Task: estimate the HSE06 on r2SCAN geometries result for a Zn atom (bonded to 4 O; 3.73 Å from the defect) at interstitial H (charge -1; as a hydroxyl; nearest metals Ga at 2.5 Å, In at 2.6 Å, Zn at 2.8 Å, In at 3.0 Å and In at 3.1 Å) in low-density a-InGaZnO₄ model with ρ = 5.24 g·cm⁻³ (remark: such values missed their lab check; a learned potential made the glass; metals trap two of the electrons, and in HSE06 such forms are almost never as stable as charge +1).
Answer: electric quadrupole interaction constant C_Q(⁶⁷Zn) 20.9 MHz

Q: What does r2SCAN give for a Zn atom (bonded to 4 O; 2.42 Å from the defect) at interstitial H (charge -1; as H on metal; nearest metals Ga at 1.6 Å, Ga at 2.4 Å, Zn at 2.4 Å, Zn at 2.9 Å and In at 3.2 Å) in amorphous In-Ga-Zn oxide (In:Ga:Zn = 5:1:6) (remark: such values missed their lab check; a learned potential made the glass; usually not the lowest form at this charge)?
A: The electric quadrupole interaction constant C_Q(⁶⁷Zn) is 10.4 MHz and the η_Q is 0.74.

Q: What does HSE06 on r2SCAN geometries give for a Zn atom (neighbours O at 1.87, 1.97 and 1.99 Å; H at 1.91 Å; nearest metal In at 3.02 Å; 1.91 Å from the defect) at an O vacancy holding one H (charge +1; as H on metal; the missing O was bonded to 3 In and 1 Zn; nearest metals Zn at 2.0 Å, In at 2.2 Å, In at 2.5 Å, In at 2.5 Å and In at 3.6 Å) in amorphous In-Ga-Zn oxide (In:Ga:Zn = 3:1:2) (remark: such values missed their lab check; a learned potential made the glass; the sign means little, as η is near 1)?
A: The electric quadrupole interaction constant C_Q(⁶⁷Zn) is 35.0 MHz and the η_Q is 0.99.

Q: What does r2SCAN with semicore states give for a Zn atom (bonded to 5 O at 1.94 to 2.25 Å) in amorphous In-Ga-Zn-O (In:Ga:Zn = 1:3:2) (defect-free quenched configuration #1) (remark: such values missed their lab check; a learned potential made the glass)?
A: The electric quadrupole interaction constant C_Q(⁶⁷Zn) is -20.0 MHz.

Task: estimate the HSE06 on r2SCAN geometries result for a Zn atom (with a share of the trapped electrons; neighbours O at 1.92, 1.98 and 2.05 Å; nearest metal In at 2.58 Å; 2.47 Å from the defect) at interstitial H (charge -1; as a hydroxyl; nearest metals Zn at 2.4 Å, Zn at 2.5 Å, Ga at 2.5 Å, Ga at 2.8 Å and In at 3.2 Å) in amorphous In-Ga-Zn oxide (In:Ga:Zn = 1:1:4) (remark: such values missed their lab check; a learned potential made the glass; it may ionize in a larger cell; metals trap two of the electrons, and in HSE06 such forms are almost never as stable as charge +1; includes a lasting rearrangement of the glass).
Answer: electric quadrupole interaction constant C_Q(⁶⁷Zn) 15.4 MHz and η_Q 0.64

Task: estimate the r2SCAN result for a Zn atom (bonded to 3 O; 3.89 Å from the defect) at an O vacancy (charge 0; the missing O was bonded to 1 In, 1 Ga and 1 Zn; nearest metals Ga at 1.5 Å, In at 1.9 Å, Zn at 2.5 Å, Ga at 3.4 Å and Zn at 3.5 Å) in amorphous In-Ga-Zn-O (In:Ga:Zn = 2:1:1) (remark: such values missed their lab check; a learned potential made the glass).
Answer: electric quadrupole interaction constant C_Q(⁶⁷Zn) 51.6 MHz and η_Q 0.55

Task: estimate the LAK on r2SCAN geometries result for a Zn atom (with a share of the trapped electrons; neighbours O at 2.02, 2.04 and 2.11 Å; nearest metal In at 2.65 Å; 3.28 Å from the defect) at interstitial H (charge -1; as a hydroxyl; nearest metals In at 2.5 Å, Zn at 2.6 Å, In at 2.7 Å, In at 2.9 Å and In at 2.9 Å) in non-crystalline In-Zn oxide of metal composition In:Zn = 2:1 (remark: such values missed their lab check; a learned potential made the glass; it may ionize in a larger cell; metals trap two of the electrons, and in HSE06 such forms are almost never as stable as charge +1; includes a lasting rearrangement of the glass; the sign means little, as η is near 1).
Answer: electric quadrupole interaction constant C_Q(⁶⁷Zn) 14.7 MHz and η_Q 0.94

Task: estimate the LAK on r2SCAN geometries result for a Zn atom (bonded to 5 O and 1 H; to 5 O without the defect; 1.80 Å from the defect) at interstitial H (charge -1; as H on metal; nearest metals Ga at 1.6 Å, Zn at 1.8 Å, Zn at 2.8 Å, Ga at 2.9 Å and Ga at 2.9 Å) in non-crystalline Ga-Zn oxide of metal composition Ga:Zn = 1:2 (remark: such values missed their lab check; a learned potential made the glass; usually not the lowest form at this charge).
Answer: electric quadrupole interaction constant C_Q(⁶⁷Zn) -7.4 MHz

Task: estimate the HSE06 on r2SCAN geometries result for a Zn atom (bonded to 4 O; 3.97 Å from the defect) at an O vacancy holding one H (charge +1; as H on metal; the missing O was bonded to 1 Ga and 3 Zn; nearest metals Zn at 1.5 Å, Zn at 2.1 Å, Zn at 2.1 Å, Ga at 2.4 Å and Zn at 3.4 Å) in non-crystalline Ga-Zn oxide of metal composition Ga:Zn = 1:5 (remark: such values missed their lab check; a learned potential made the glass).
Answer: electric quadrupole interaction constant C_Q(⁶⁷Zn) 11.5 MHz

Q: What does HSE06 on r2SCAN geometries give for a Zn atom (bonded to 5 O; 3.82 Å from the defect) at an O vacancy holding two H (charge +2; as one H on metal and a hydroxyl; the missing O was bonded to 3 In and 1 Ga; nearest metals Ga at 1.8 Å, In at 2.3 Å, In at 2.3 Å, In at 2.3 Å and In at 3.5 Å) in amorphous In-Ga-Zn oxide (In:Ga:Zn = 5:1:3) (remark: such values missed their lab check; a learned potential made the glass)?
A: The electric quadrupole interaction constant C_Q(⁶⁷Zn) is -6.8 MHz.

Q: What does LAK on r2SCAN geometries give for a Zn atom (bonded to 4 O and 1 H; to 4 O without the defect; 1.93 Å from the defect) at an O vacancy holding one H (charge +1; as H on metal; the missing O was bonded to 1 In and 3 Zn; nearest metals Zn at 1.9 Å, In at 1.9 Å, Zn at 2.1 Å, Zn at 2.6 Å and Zn at 3.3 Å) in non-crystalline In-Zn oxide of metal composition In:Zn = 1:1 (remark: such values missed their lab check; a learned potential made the glass)?
A: The electric quadrupole interaction constant C_Q(⁶⁷Zn) is 18.7 MHz.

Q: What does HSE06 on r2SCAN geometries give for a Zn atom (bonded to 4 O; to 5 O without the defect; 3.95 Å from the defect) at interstitial H (charge -1; as a hydroxyl; nearest metals Ga at 2.4 Å, Zn at 2.4 Å, Zn at 2.7 Å, Zn at 3.1 Å and Zn at 3.2 Å) in non-crystalline Ga-Zn oxide of metal composition Ga:Zn = 1:1 (remark: such values missed their lab check; a learned potential made the glass; metals trap two of the electrons, and in HSE06 such forms are almost never as stable as charge +1; includes a lasting rearrangement of the glass; the sign means little, as η is near 1)?
A: The electric quadrupole interaction constant C_Q(⁶⁷Zn) is 22.1 MHz.

Task: estimate the r2SCAN result for a Zn atom (bonded to 4 O; 2.90 Å from the defect) at interstitial H (charge +1; as a hydroxyl; nearest metals Zn at 2.3 Å, Zn at 2.4 Å, Zn at 2.8 Å, In at 2.9 Å and Zn at 2.9 Å) in amorphous In-Ga-Zn-O (In:Ga:Zn = 4:2:3) (remark: such values missed their lab check; a learned potential made the glass).
Answer: electric quadrupole interaction constant C_Q(⁶⁷Zn) -10.9 MHz and η_Q 0.78

Q: What does LAK on r2SCAN geometries give for a Zn atom (bonded to 4 O; 3.66 Å from the defect) at an O vacancy holding one H (charge +1; as H on metal; the missing O was bonded to 4 Zn; nearest metals Zn at 2.0 Å, Zn at 2.1 Å, Zn at 2.2 Å, Zn at 2.6 Å and Zn at 3.6 Å) in non-crystalline In-Zn oxide of metal composition In:Zn = 1:5 (remark: such values missed their lab check; a learned potential made the glass; includes a lasting rearrangement of the glass)?
A: The electric quadrupole interaction constant C_Q(⁶⁷Zn) is 24.3 MHz.

Q: What does LAK on r2SCAN geometries give for a Zn atom (bonded to 4 O; to 5 O without the defect; 3.13 Å from the defect) at an O vacancy holding one H (charge -1; as H on metal; the missing O was bonded to 2 Ga and 2 Zn; nearest metals Ga at 1.1 Å, Ga at 1.7 Å, Zn at 2.5 Å, Ga at 3.2 Å and Zn at 3.4 Å) in amorphous Ga-Zn oxide (Ga:Zn = 2:1) (remark: such values missed their lab check; a learned potential made the glass; metals trap two of the electrons, and in HSE06 such forms are almost never as stable as charge +1; includes a lasting rearrangement of the glass)?
A: The electric quadrupole interaction constant C_Q(⁶⁷Zn) is -12.3 MHz.

Q: What does HSE06 on r2SCAN geometries give for a Zn atom (bonded to 5 O at 1.94 to 2.34 Å) in amorphous In-Ga-Zn oxide (In:Ga:Zn = 4:1:1) (defect-free, quenched sample 4) (remark: such values missed their lab check; a learned potential made the glass)?
A: The electric quadrupole interaction constant C_Q(⁶⁷Zn) is 14.1 MHz.

Task: estimate the r2SCAN result for a Zn atom (bonded to 5 O; 2.92 Å from the defect) at an O vacancy holding one H (charge +1; as H on metal; the missing O was bonded to 3 Ga; nearest metals Ga at 1.8 Å, Ga at 2.0 Å, Ga at 2.2 Å, Ga at 3.1 Å and Zn at 3.1 Å) in amorphous In-Ga-Zn-O (In:Ga:Zn = 1:4:1) (remark: such values missed their lab check; a learned potential made the glass).
Answer: electric quadrupole interaction constant C_Q(⁶⁷Zn) -15.4 MHz and η_Q 0.86

Q: What does r2SCAN give for a Zn atom (with a share of the trapped electrons; neighbours O at 1.90, 1.95 and 2.03 Å; nearest metal Zn at 2.58 Å; 2.61 Å from the defect) at an O vacancy holding one H (charge -1; as H on metal; the missing O was bonded to 2 Ga and 2 Zn; nearest metals Ga at 1.8 Å, Ga at 2.2 Å, Zn at 2.4 Å, Zn at 2.6 Å and Zn at 2.9 Å) in amorphous In-Ga-Zn-O (In:Ga:Zn = 1:3:6) (remark: such values missed their lab check; a learned potential made the glass; metals trap two of the electrons, and in HSE06 such forms are almost never as stable as charge +1)?
A: The electric quadrupole interaction constant C_Q(⁶⁷Zn) is 24.2 MHz and the η_Q is 0.38.

Q: What does HSE06 on r2SCAN geometries give for a Zn atom (bonded to 4 O; 3.71 Å from the defect) at interstitial H (charge -1; as a hydroxyl; nearest metals Ga at 2.5 Å, Ga at 2.6 Å, Ga at 2.9 Å, Ga at 3.0 Å and Zn at 3.2 Å) in amorphous In-Ga-Zn-O (In:Ga:Zn = 1:2:1) (remark: such values missed their lab check; a learned potential made the glass; metals trap two of the electrons, and in HSE06 such forms are almost never as stable as charge +1)?
A: The electric quadrupole interaction constant C_Q(⁶⁷Zn) is 16.7 MHz.

Task: estimate the LAK on r2SCAN geometries result for a Zn atom (bonded to 4 O; 2.59 Å from the defect) at an O vacancy (charge 0; the missing O was bonded to 2 In and 2 Zn; nearest metals Zn at 1.7 Å, In at 1.8 Å, In at 2.5 Å, Zn at 2.6 Å and Zn at 3.5 Å) in amorphous In-Ga-Zn-O (In:Ga:Zn = 1:1:2) (remark: such values missed their lab check; a learned potential made the glass).
Answer: electric quadrupole interaction constant C_Q(⁶⁷Zn) 22.7 MHz

Q: What does LAK on r2SCAN geometries give for a Zn atom (neighbours O at 1.91, 1.99, 1.99 and 2.01 Å; nearest metal Zn at 2.83 Å; 3.65 Å from the defect) at interstitial H (charge +1; as a hydroxyl; nearest metals Zn at 2.5 Å, Zn at 2.5 Å, Zn at 2.5 Å, In at 2.6 Å and In at 2.7 Å) in amorphous In-Ga-Zn-O (In:Ga:Zn = 2:1:2) (remark: such values missed their lab check; a learned potential made the glass; the structure isn't a minimum in HSE06)?
A: The electric quadrupole interaction constant C_Q(⁶⁷Zn) is 16.3 MHz and the η_Q is 0.70.

Task: estimate the HSE06 on r2SCAN geometries result for a Zn atom (bonded to 3 O; to 4 O without the defect; 3.51 Å from the defect) at an O vacancy holding two H (charge +2; as one H on metal and a hydroxyl; the missing O was bonded to 1 In and 3 Zn; nearest metals In at 2.0 Å, Zn at 2.1 Å, Zn at 2.3 Å, Zn at 2.8 Å and Zn at 3.1 Å) in amorphous In-Ga-Zn oxide (In:Ga:Zn = 3:1:1) (remark: such values missed their lab check; a learned potential made the glass).
Answer: electric quadrupole interaction constant C_Q(⁶⁷Zn) 54.4 MHz